First-principles data

[RPBE//r²SCAN+rVV10] α-cristobalite SiO2(101) with 4.9 single silanols per nm², reaction O-Ge(OEt)3* + H2O → O-Ge(OH)(OEt)2* + EtOH (co-reactant's ligand exchange; following O-H* + Ge(OEt)4 → O-Ge(OEt)3* + EtOH; the grafted Ge is bonded to one O of the surface), 1.63 nm² cell (remark: r2SCAN+rVV10 missed its lab check on barriers; a higher saddle may lie on the way): activation barrier (from the adsorbed state) = 1.15 eV, transition-state energy (relative to the separated reactants) = 0.72 eV, reverse barrier (from the adsorbed products) = 0.96 eV, overall barrier (largest rise from any state to a later one, desorption included) = 1.15 eV